First-principles data

LAK on r2SCAN geometries run on amorphous InGaZnO₄ with a low mass density of 5.24 g cm⁻³, O atom (bonded to 1 Ga and 2 Zn; 2.84 Å from the defect) at an O vacancy holding one H (charge -1; as H on metal; the missing O was bonded to 2 Ga and 1 Zn; nearest metals Ga at 2.0 Å, Ga at 2.2 Å, In at 2.6 Å, Zn at 2.6 Å and Ga at 3.3 Å) (remark: such values missed their lab check; a learned potential made the glass; it may ionize in a larger cell; metals trap two of the electrons, and in HSE06 such forms are almost never as stable as charge +1) finished: oxygen-17 quadrupolar coupling C_Q = 4.38 MHz